Calculated properties

PBE predicts that monoclinic YInGa₄Al₂N₈ (space group Cm) has an electron band mass of 0.20 m_e.